gaseous Ru(EtCp)(dmpd) (name: (2,4-dimethylpentadienyl)(ethylcyclopentadienyl)ruthenium (DER)) was studied in ωB97M-V//ωB97X-D3(BJ) (remark: not checked against measurements), where its vertical ionization energy equals 6.97 eV and its first adiabatic ionization energy equals 6.53 eV.

Within DFT (r2SCAN), a free-standing 3.04 nm thick (110) film of NiAl (Pm-3m) (15 atomic layers, with 8.6 F atoms/nm² adsorbed in an ordered layer on the top face, 300 K, current along [001], by projection on atomic spheres) is found to have a fraction of the ballistic conductance carried by layer 12 from the top (Al/Ni) of 6.5 %, a fraction of the ballistic conductance carried by layer 13 from the top (Al/Ni) of 7.1 %, a fraction of the ballistic conductance carried by layer 14 from the top (Al/Ni) of 7.1 % and a fraction of the ballistic conductance carried by layer 15 from the top (Al/Ni) of 8.1 %.

Substitutional Cu on the Si site (CuSi) in zinc-blende GeSi (an ordered alloy, in its lowest form at each charge) was studied in DD-r2SCAN (remark: the spin is unsure; not checked against measurements), where its ε(0/-) − Ev equals 0.31 eV, its shift per unit pressure of the (0/-1) defect level measured from the valence band edge, ET − EV equals -8 meV/GPa and its pressure coefficient of the (0/-1) transition level relative to the conduction band, as depth below the CBM equals -9 meV/GPa.

Within r2SCAN + Landauer transport, S on the Ni site at the (111) twin boundary in MnP-type NiSi (0.88 solute atoms per nm²) (remark: this method missed its lab check on pure metals' clean boundaries; may not be converged) is found to have an increase in resistance-area product over the clean boundary of -0.030 fΩ m², a RA of 1.52 fΩ m², a mean electron reflection probability of 48.2 % and a conductance per area from the Landauer formula of 0.3171 ×10¹⁵ S/m².